Computed values

1. MgTe [Fm-3m], (110) surface, 4.2 Å film: DFT (r2SCAN) surface energy σ 0.35 J/m2
2. CdZnS2 [R3m], (11-20) surface, 4.0 Å film: PBEsol+D3(BJ) (remark: doubtful: it includes the strain energy of another functional's geometry) surface energy σ 0.54 J/m2
3. WN2 (tungsten dinitride) [P6_3/mmc, No. 194], (11-20) surface, 5.8-Å-thick slab: DFT-PBEsol surface energy σ 3.63 J/m2
4. corundum-type indium oxide [R-3c, No. 167], (0001) surface, 12.3-Å-thick slab: RPBE (remark: doubtful: it includes the strain energy of another functional's geometry) surface energy σ 1.08 J/m2
5. Al3AsP2 [Imm2, No. 44], (010) surface, 17.6-Å-thick slab: CHGNet 0.3.0 (machine-learned potential) surface energy σ 0.52 J/m2
6. AuPt3 [C2/c, No. 15], (001) surface, 6.9-Å-thick slab: DFT-PBEsol surface energy σ 1.67 J/m2
7. GaAl2P3 [Cc], (010) surface, 11.7 Å film: PBE+D3(BJ) (remark: doubtful: it includes the strain energy of another functional's geometry) surface energy σ 1.07 J/m2
8. HfZrO4 (HZO) [P2_1/c, No. 14], (001) surface, 8.0-Å-thick slab: DFT-PBEsol surface energy σ 1.53 J/m2
9. AlGaSb2 [R3m, No. 160], (11-20) surface, 13.2-Å-thick slab: PET-OMat-S (machine-learned potential) surface energy σ 0.49 J/m2
10. Co2Fe [P-3m1, No. 164], (0001) surface, 18.5-Å-thick slab: PET-OMat-S (machine-learned potential) surface energy σ 2.12 J/m2
11. Mo (molybdenum), (111) surface, 5.4-Å-thick slab: PET-MAD-S 1.6 (machine-learned potential) surface energy σ 3.15 J/m2; vs experiment: Mo (bcc, Im-3m): mean surface energy = 2.2 J/m²
12. BrCl2K3 [Immm, No. 71], (001) surface, 13.8-Å-thick slab: DFT-PBE surface energy σ 0.27 J/m2
13. N3NbZr2 [Immm, No. 71], (010) surface, 9.1-Å-thick slab: PET-OMat-S (machine-learned potential) surface energy σ 1.12 J/m2
14. CsH2Rb [R-3m, No. 166], (11-20) surface, 10.7-Å-thick slab: revTPSS (remark: doubtful: it includes the strain energy of another functional's geometry) surface energy σ 0.22 J/m2
15. CCaFKO3 [P-6m2, No. 187], (11-20) surface, 12.9-Å-thick slab: DFT (r2SCAN) surface energy σ 0.54 J/m2
16. monoclinic gallium oxide, (001) surface, 5.6-Å-thick slab: MACE-MPA-0 (machine-learned potential) surface energy σ 0.61 J/m2
17. B3 aluminum phosphide, (110) surface, 13.6-Å-thick slab: DFT (r2SCAN) (remark: doubtful: it includes the strain energy of another functional's geometry) surface energy σ 1.05 J/m2
18. rutile GeO2 [P42/mnm], (001) surface, 5.8 Å film: DFT-PBE surface energy σ 0.90 J/m2
19. Ge3Si2C [Cm], (010) surface, 5.4 Å film: DFT-PBEsol surface energy σ 1.16 J/m2
20. LiF (lithium fluoride), (110) surface, 12.9-Å-thick slab: PBE+D3(BJ) (remark: doubtful: it includes the strain energy of another functional's geometry) surface energy σ 1.13 J/m2; vs experiment: LiF (Fm-3m): surface energy = 0.34 J/m² (experimental)
21. C49 titanium disilicide [Cmcm, No. 63], (001) surface, 7.2-Å-thick slab: DFT-PBE surface energy σ 1.61 J/m2
22. CoCuSb2Ti2 [R3m, No. 160], (11-20) surface, 8.4-Å-thick slab: DFT (r2SCAN) (remark: doubtful: it includes the strain energy of another functional's geometry) surface energy σ 1.06 J/m2
23. TiTe2 (titanium ditelluride) [Fd-3m, No. 227], (001) surface, 8.1-Å-thick slab: PET-OMat-S (machine-learned potential) surface energy σ 0.28 J/m2
24. hexagonal lithium phosphide, (10-10) surface, 10.9-Å-thick slab: DFT-PBE (remark: doubtful: it includes the strain energy of another functional's geometry) surface energy σ 1.46 J/m2
25. β-FeB [Pnma], (001) surface, 4.0 Å film: SevenNet-l3i5 (machine-learned potential) surface energy σ 2.55 J/m2
26. MgS2Se2Zn3 [P3m1, No. 156], (11-20) surface, 8.0-Å-thick slab: DFT-PBE surface energy σ 0.31 J/m2
27. ZnSiN2 (zinc silicon nitride) [R3m, No. 160], (11-20) surface, 4.6-Å-thick slab: DFT-PBE surface energy σ 1.27 J/m2
28. MnFe2Ni3 [Pmmm], (110) surface, 8.1 Å film: PET-OMat-S (machine-learned potential) surface energy σ 2.03 J/m2
29. CoFe [Cmmm, No. 65], (100) surface, 8.3-Å-thick slab: DFT-PBEsol surface energy σ 2.88 J/m2
30. AuCuLi4Sb2 [R3m, No. 160], (11-20) surface, 6.8-Å-thick slab: PET-MAD-S 1.6 (machine-learned potential) surface energy σ 0.55 J/m2
31. Ge2NiPd [Pmn2_1, No. 31], (100) surface, 3.6-Å-thick slab: DFT-PBE surface energy σ 0.99 J/m2
32. TiMnSi2 [Pmn21], (100) surface, 3.8 Å film: PET-OMat-S (machine-learned potential) surface energy σ 1.70 J/m2